First-principles data

DFT-r2SCAN predicts that Zn$_{4}$LaCa$_{2}$ [Immm] has an Im ε$_{inter}$ at ħω = 0.5 eV of 89, an Im ε$_{inter}$ at ħω = 0.75 eV of 60, an Im ε$_{inter}$ at ħω = 1 eV of 34, an Im ε$_{inter}$ at ħω = 1.25 eV of 24, an Im ε$_{inter}$ at ħω = 1.5 eV of 21 and an Im ε$_{inter}$ at ħω = 2 eV of 9.9.

DFT-r2SCAN gives Sc4Au3Sn [R-3m] an Im ε$_{inter}$ at ħω = 0.5 eV of 96, an Im ε$_{inter}$ at ħω = 0.75 eV of 25, an Im ε$_{inter}$ at ħω = 1 eV of 17, an Im ε$_{inter}$ at ħω = 1.25 eV of 13, an Im ε$_{inter}$ at ħω = 1.5 eV of 10 and an Im ε$_{inter}$ at ħω = 2 eV of 9.7.

r2SCAN+rVV10 predicts that Sr$_{4}$SbBr$_{5}$ [Immm] has an electron density-of-states effective mass of 0.58 m_0, a N$_{C}$ (300 K) of 1.1e+19 per cm³, an E$_{CB2}$ − E$_{CB1}$ of 0.52 eV, a m$_{h}$ of 0.79 m_0, a valence band DOS mass of 1.6 m_0 and an effective DOS N$_{v}$ (T = 300 K) of 5e+19 per cm³.

DFT-r2SCAN gives Cm(CN2)F [Cmcm] a hole mass along the b-axis of 0.78 m_0, a hole effective mass along c of 1.1 m_0 and a m$_{h}$* along a of 3.5 m_0.

r2SCAN shifted to the HSE06 gap gives TlK$_{3}$F$_{4}$ [I4/mmm] a RI (long-wavelength limit) of 1.59, a high-frequency dielectric constant of 2.53, a n at 589 nm of 1.62, a static electronic birefringence of 0.017, a birefringence Δn at 589 nm of 0.021 and an Abbe value of 32.

DFT-r2SCAN gives Rh3Ir7 [C2/m] an Im ε$_{inter}$ at ħω = 3 eV of 17 and an Im ε$_{inter}$ at ħω = 5 eV of 4.5.

DFT-r2SCAN predicts that Al$_{5}$Zn$_{3}$La$_{2}$ [P-4m2] (remark: metallic, and in good metals electrons carry most of the heat) has a Pugh's ductility index (B/G) of 1.54, a longitudinal wave velocity of 5.35 km/s, a S-wave velocity V$_{S}$ of 3.15 km/s, a Debye velocity of 3.49 km/s, a Debye temperature (Θ$_{D}$) of 382 K and a lower limit of lattice thermal conductivity of 0.87 W/m·K.

DFT-r2SCAN gives RuRh5Al6 [Immm] a computed band gap of 0.00 eV.

DFT-r2SCAN gives Sc8CN3S3 [R-3m] a ΔE$_{f}$ of -1.84 eV per atom.

r2SCAN+rVV10 gives KGaGe2F8 [P-1] an electron effective mass along a direction 23° from [10−1] of 0.65 m_0, an effective electron mass along a direction 11° from [010] of 0.79 m_0 and an electron effective mass along a direction 14° from [101] of 1.1 m_0.

r2SCAN shifted to the HSE06 gap gives full-Heusler SnTiRu$_{2}$ a RI (long-wavelength limit) of 5.11, a high-frequency dielectric constant of 26.1, a n at 589 nm of 5.81, a threshold energy for direct absorption of 1 per micrometer of 0.71 eV, a computed offset of the absorption onset above the band gap of 0.05 eV and a threshold energy for direct absorption of 10 per micrometer of 1.43 eV.

r2SCAN+rVV10 gives ScMgCsS$_{3}$ [Cmcm] a Bader partial charge averaged over Cs sites of 0.82 e, a Bader partial charge averaged over Mg sites of 1.66 e, a Bader partial charge averaged over Sc sites of 1.89 e and a Bader partial charge averaged over S sites of -1.46 e.

DFT-r2SCAN predicts that MnPd2Cu [P4/mmm] has a product of resistivity and electron mean free path along the least favourable axis of 13.0 ×10⁻¹⁶ Ω m² and a degree of spin polarization of the current of 40 %.

DFT-r2SCAN gives CaScAsO [Pmma] (remark: elastically unstable) an elastic tensor component C$_{11}$ of 170 GPa, an elastic tensor component C$_{12}$ of 24.2 GPa, an elastic tensor component C$_{13}$ of 30.1 GPa, an elastic tensor component C$_{22}$ of 121 GPa, an elastic tensor component C$_{23}$ of 60.7 GPa and an elastic tensor component C$_{33}$ of 106 GPa.

DFT-r2SCAN gives RuCo$_{4}$Hf$_{5}$ [P4/mmm] a computed E$_{g}$ (with SOC) of 0.00 eV.

r2SCAN+rVV10 predicts that GaNi$_{2}$Te$_{3}$ [P-3m1] has a plasma frequency of 3.27 eV, a √⟨v_F²⟩ of 5.14 ×10⁵ m/s, a ρ$_{0λ}$ product of 25.4 ×10⁻¹⁶ Ω m², a minimum unscreened plasma frequency of 2.56 eV, a ħω_p (max) of 3.58 eV and a resistivity × MFP along the best axis of 21.6 ×10⁻¹⁶ Ω m².

DFT-r2SCAN gives AlAu$_{5}$ [Cmmm] a 5d orbital population per Au atom (occupied states) of 9.7, an E$_{F}$-referenced center of mass of the occupied Au 5d partial DOS of -4.80 eV, a 3p orbital population per Al atom (occupied states) of 2.4 and an E$_{F}$-referenced center of mass of the occupied Al 3p partial DOS of -4.73 eV.

r2SCAN+rVV10 predicts that AgKSbBr$_{5}$ [C2/c] has an E$_{hull}$ of 57 meV/atom, a cohesion energy of 2.69 eV per atom, a density of 4.16 g/cm^3 and a DFT+SOC formation energy of -0.892 eV per atom.

DFT-r2SCAN predicts that irarsite (IrAsS) [P2$_{1}$3] has an elastic tensor component C$_{11}$ of 401 GPa, an elastic tensor component C$_{12}$ of 72.8 GPa and an elastic tensor component C$_{44}$ of 101 GPa.

r2SCAN+rVV10 gives Ga$_{4}$Te$_{3}$ [Pnnm] a 4s orbital population per Ga atom (occupied states) of 1.3, a band center ε_4s − E$_{VBM}$ of occupied Ga states of -5.82 eV, a 4p orbital population per Ga atom (occupied states) of 1.8, a 5s orbital population per Te atom (occupied states) of 1.7, a band center ε_5s − E$_{VBM}$ of occupied Te states of -11.45 eV and a 5p orbital population per Te atom (occupied states) of 4.2.

r2SCAN+rVV10 predicts that KLi2Br3 [Immm] has a hole mass along the b-axis of 0.71 m_0, a hole effective mass along c of 1.3 m_0 and a m$_{h}$* along a of 2.8 m_0.

DFT-r2SCAN predicts that monazite-type SmPO$_{4}$ has an elastic tensor component C$_{46}$ of -14.7 GPa.

DFT-r2SCAN gives PbSrF$_{6}$ [Fm-3m] a Bader partial charge averaged over Sr sites of 1.77 e, a Bader partial charge averaged over Pb sites of 2.56 e and a Bader partial charge averaged over F sites of -0.72 e.

DFT-r2SCAN predicts that Ga$_{4}$Pd$_{3}$Ir [R3] has a bare conduction-electron plasma energy E$_{p}$ of 4.14 eV, a minimum principal-axis bare plasma energy ħω_p,min of 3.71 eV, a lowest volume plasmon energy E$_{p}$ of 17.86 eV, a solar absorptance of an opaque sample of 47 %, a visible transmittance T$_{vis}$ at a film thickness of 10 nm of 24 % and a width of the hyperbolic region of 0.00 eV.